Crystal, Space group, Case, Method, Remark, Result
α-AlF₃, -, "Cr interstitial (Crᵢ), with the pure elements as reservoirs", HSE06, a lower state may be missing; a hybrid suits this metal reservoir poorly; not checked against measurements, "formation energy with the Fermi level at midgap 1.63 eV; energetically most favorable charge state, Fermi level halfway between VBM and CBM 2 e; energy of formation for net charge +2 with the electron chemical potential at the VBM -8.90 eV; energy of formation for net charge +1 with the electron chemical potential at the VBM -3.19 eV"
rhombohedral ZnInGaO₄, R3m, "substitutional Ag on the In site (Ag(In)), with the pure elements as reservoirs", r2SCAN with HSE06 band edges, not checked against measurements, "formation energy with the Fermi level at midgap 5.10 eV; energetically most favorable charge state, Fermi level halfway between VBM and CBM 0.00 e"
tetragonal GeSi₃, P4̄m2, "substitutional Sb on the Si site (Sb(Si)), an ordered alloy, on the 2g site with 2 Si + 2 Ge neighbours at a mean 2.38 Å, with the pure elements as reservoirs", rev-vdW-DF2 with HSE06 band edges, not checked against measurements, "formation energy with the Fermi level at midgap 0.77 eV; energetically most favorable charge state, Fermi level halfway between VBM and CBM 1 e"
GaSb, -, "substitutional W on the Ga site (W(Ga)), with the pure elements as reservoirs", rev-vdW-DF2 with HSE06 band edges, an unsure finite-size correction; not checked against measurements, "formation energy with the Fermi level at midgap 4.05 eV; energetically most favorable charge state, Fermi level halfway between VBM and CBM 1 e"
c-BN, -, "P interstitial (Pᵢ), with the pure elements as reservoirs", HSE06, a lower state may be missing; the guest may have taken a host atom's site; not checked against measurements, "formation energy with the Fermi level at midgap 14.44 eV; energetically most favorable charge state, Fermi level halfway between VBM and CBM 1 e; energy of formation for net charge +3 with the electron chemical potential at the VBM 8.04 eV; energy of formation for net charge +1 with the electron chemical potential at the VBM 11.55 eV; energy of formation for net charge 0 with the electron chemical potential at the VBM 16.16 eV"
diamond (C), -, "Na interstitial (Naᵢ), with the pure elements as reservoirs", HSE06, a lower state may be missing; not checked against measurements, "formation energy with the Fermi level at midgap 17.54 eV; energetically most favorable charge state, Fermi level halfway between VBM and CBM 1 e; energy of formation for net charge +1 with the electron chemical potential at the VBM 14.89 eV; energy of formation for net charge 0 with the electron chemical potential at the VBM 18.79 eV"
YAG (Y₃Al₅O₁₂), Ia3̄d, "Ru interstitial (Ruᵢ), with the pure elements as reservoirs", r2SCAN with HSE06 band edges, a lower state may be missing; not checked against measurements, "formation energy with the Fermi level at midgap 6.52 eV; energetically most favorable charge state, Fermi level halfway between VBM and CBM 2 e"
orthorhombic Ta₃N₅, Cmcm, "substitutional Zr on the Ta site (Zr(Ta)), on the 4c site with 6 N neighbours at a mean 2.08 Å, with the pure elements as reservoirs", r2SCAN with HSE06 band edges, not checked against measurements, "formation energy with the Fermi level at midgap -0.42 eV; energetically most favorable charge state, Fermi level halfway between VBM and CBM -1 e"
alpha-Si₃N₄, -, "substitutional Zr on the Si site (Zr(Si)), on the 6c site with 4 N neighbours at a mean 1.74 Å, with the pure elements as reservoirs", rev-vdW-DF2 with HSE06 band edges, not converged with the cell's size; not checked against measurements, "formation energy with the Fermi level at midgap 0.81 eV; energetically most favorable charge state, Fermi level halfway between VBM and CBM 0.00 e"
WO3, P21/c, "interstitial Ta, with the pure elements as reservoirs", r2SCAN with HSE06 band edges, a lower state may be missing; an unsure finite-size correction; not checked against measurements, "formation energy with the Fermi level at midgap -9.28 eV; energetically most favorable charge state, Fermi level halfway between VBM and CBM 5 e"
ZnTe, -, "Ru interstitial (Ruᵢ), with the pure elements as reservoirs", HSE06, a lower state may be missing; a hybrid suits this metal reservoir poorly; not checked against measurements, "formation energy with the Fermi level at midgap 2.51 eV; energetically most favorable charge state, Fermi level halfway between VBM and CBM 0.00 e; energy of formation for net charge +2 with the electron chemical potential at the VBM 1.45 eV; energy of formation for net charge +1 with the electron chemical potential at the VBM 1.71 eV; energy of formation for net charge 0 with the electron chemical potential at the VBM 2.51 eV; energy of formation for net charge -2 with the electron chemical potential at the VBM 7.05 eV"
GaAs, -, "substitutional Cr on the Ga site (Cr(Ga)), with the pure elements as reservoirs", r2SCAN with HSE06 band edges, not checked against measurements, "formation energy with the Fermi level at midgap 1.53 eV; energetically most favorable charge state, Fermi level halfway between VBM and CBM 0.00 e"
orthorhombic ZrO₂, Pca2₁, "substitutional Mo on the Zr site (Mo(Zr)), with the pure elements as reservoirs", r2SCAN with HSE06 band edges, not checked against measurements, "formation energy with the Fermi level at midgap 5.67 eV; energetically most favorable charge state, Fermi level halfway between VBM and CBM 0.00 e"
alpha-GeSe, Pnma, "As on Ge's site, with the pure elements as reservoirs", rev-vdW-DF2 with HSE06 band edges, not checked against measurements, "formation energy with the Fermi level at midgap 0.81 eV; energetically most favorable charge state, Fermi level halfway between VBM and CBM 1 e"
zircon-type HfSiO₄, -, "substitutional As on the Hf site (As(Hf)), with the pure elements as reservoirs", rev-vdW-DF2 with HSE06 band edges, not checked against measurements, "formation energy with the Fermi level at midgap 8.59 eV; energetically most favorable charge state, Fermi level halfway between VBM and CBM -1 e"
zinc-blende ZnSe, F-43m, "Br on Se's site, with the pure elements as reservoirs", r2SCAN with HSE06 band edges, not checked against measurements, "formation energy with the Fermi level at midgap 0.28 eV; energetically most favorable charge state, Fermi level halfway between VBM and CBM 1 e"
zinc-blende BAs, -, "Al interstitial (Alᵢ), with the pure elements as reservoirs", rev-vdW-DF2 with HSE06 band edges, a lower state may be missing; not checked against measurements, "formation energy with the Fermi level at midgap 6.31 eV; energetically most favorable charge state, Fermi level halfway between VBM and CBM 1 e"
wurtzite ZnO, P63mc, "interstitial P, with the pure elements as reservoirs", HSE06, a lower state may be missing; an unsure finite-size correction; the guest may have taken a host atom's site; not checked against measurements, "formation energy with the Fermi level at midgap -0.49 eV; energetically most favorable charge state, Fermi level halfway between VBM and CBM 5 e; energy of formation for net charge +5 with the electron chemical potential at the VBM -6.85 eV"
zinc-blende BP, F-43m, "interstitial Co, with the pure elements as reservoirs", rev-vdW-DF2 with HSE06 band edges, a lower state may be missing; not checked against measurements, "formation energy with the Fermi level at midgap 3.18 eV; energetically most favorable charge state, Fermi level halfway between VBM and CBM 0.00 e"
rhombohedral MoS₂, -, "substitutional Cl on the S site (Cl(S)), on the 3a site with 3 Mo neighbours at a mean 2.40 Å, with the pure elements as reservoirs", HSE06, not checked against measurements, "formation energy with the Fermi level at midgap 1.12 eV; energetically most favorable charge state, Fermi level halfway between VBM and CBM 1 e; energy of formation for net charge +1 with the electron chemical potential at the VBM 0.45 eV; energy of formation for net charge 0 with the electron chemical potential at the VBM 1.30 eV; energy of formation for net charge -1 with the electron chemical potential at the VBM 2.60 eV"
monoclinic InAl₇N₈, Cm, "substitutional C on the Al site (C(Al)), an ordered alloy, on the 4b site with 4 N neighbours at a mean 1.89 Å, with the pure elements as reservoirs", HSE06, not checked against measurements, "formation energy with the Fermi level at midgap 6.37 eV; energetically most favorable charge state, Fermi level halfway between VBM and CBM 1 e; energy of formation for net charge +1 with the electron chemical potential at the VBM 4.09 eV; energy of formation for net charge 0 with the electron chemical potential at the VBM 7.44 eV; energy of formation for net charge -1 with the electron chemical potential at the VBM 11.35 eV"
rhombohedral Pb₂ZrTiO₆, R3m, "C interstitial (Cᵢ), with the pure elements as reservoirs", HSE06, a lower state may be missing; not checked against measurements, "formation energy with the Fermi level at midgap 1.73 eV; energetically most favorable charge state, Fermi level halfway between VBM and CBM 4 e; energy of formation for net charge +4 with the electron chemical potential at the VBM -6.13 eV; energy of formation for net charge -2 with the electron chemical potential at the VBM 9.78 eV"
c-In₂O₃, -, "substitutional Sb on the In site (Sb(In)), on the 8a site with 6 O neighbours at a mean 2.18 Å, with the pure elements as reservoirs", HSE06, not checked against measurements, "formation energy with the Fermi level at midgap -1.45 eV; energetically most favorable charge state, Fermi level halfway between VBM and CBM 2 e; energy of formation for net charge +2 with the electron chemical potential at the VBM -4.05 eV"
α-GeTe, R3m, "interstitial Cl, with the pure elements as reservoirs", r2SCAN+rVV10 with HSE06 band edges, a lower state may be missing; the guest may have taken a host atom's site; not checked against measurements, "formation energy with the Fermi level at midgap 0.35 eV; energetically most favorable charge state, Fermi level halfway between VBM and CBM -1 e"
romarchite (SnO), -, "substitutional H on the O site (H(O)), with the pure elements as reservoirs", rev-vdW-DF2 with HSE06 band edges, an unsure finite-size correction; not checked against measurements, "formation energy with the Fermi level at midgap 3.79 eV; energetically most favorable charge state, Fermi level halfway between VBM and CBM 1 e"
cubic In₃AlAs₄, P4̄3m, "substitutional P on the Al site (P(Al)), an ordered alloy, with the pure elements as reservoirs", r2SCAN+rVV10 with HSE06 band edges, not checked against measurements, "formation energy with the Fermi level at midgap 2.69 eV; energetically most favorable charge state, Fermi level halfway between VBM and CBM 2 e"
Si, -, "substitutional Be impurity (Be(Si)), with the pure elements as reservoirs", rev-vdW-DF2 with HSE06 band edges, not checked against measurements, "formation energy with the Fermi level at midgap 1.67 eV; energetically most favorable charge state, Fermi level halfway between VBM and CBM -2 e"
monoclinic B₄C, Cm, "Na interstitial (Naᵢ), with the pure elements as reservoirs", r2SCAN with HSE06 band edges, a lower state may be missing; not checked against measurements, "formation energy with the Fermi level at midgap 4.63 eV; energetically most favorable charge state, Fermi level halfway between VBM and CBM 1 e"
CuAu-I GaAlAs₂, -, "substitutional N on the As site (N(As)), an ordered alloy, with the pure elements as reservoirs", r2SCAN with HSE06 band edges, not checked against measurements, "formation energy with the Fermi level at midgap 0.70 eV; energetically most favorable charge state, Fermi level halfway between VBM and CBM 0.00 e"
zircon-type ZrSiO₄, -, "substitutional Bi on the Zr site (Bi(Zr)), with the pure elements as reservoirs", HSE06, a hybrid suits this metal reservoir poorly; not checked against measurements, "formation energy with the Fermi level at midgap 8.23 eV; energetically most favorable charge state, Fermi level halfway between VBM and CBM -1 e; energy of formation for net charge +1 with the electron chemical potential at the VBM 7.76 eV; energy of formation for net charge 0 with the electron chemical potential at the VBM 9.54 eV; energy of formation for net charge -1 with the electron chemical potential at the VBM 11.46 eV"
A-La₂O₃, -, "substitutional Cl on the O site (Cl(O)), on the 1a site with 6 La + 6 O neighbours at a mean 2.94 Å, with the pure elements as reservoirs", HSE06, a lower state may be missing; not checked against measurements, "formation energy with the Fermi level at midgap 1.13 eV; energetically most favorable charge state, Fermi level halfway between VBM and CBM 1 e; energy of formation for net charge +1 with the electron chemical potential at the VBM -1.51 eV"
C-type Sc₂O₃, -, "substitutional F on the O site (F(O)), with the pure elements as reservoirs", r2SCAN with HSE06 band edges, not checked against measurements, "formation energy with the Fermi level at midgap -0.95 eV; energetically most favorable charge state, Fermi level halfway between VBM and CBM 1 e"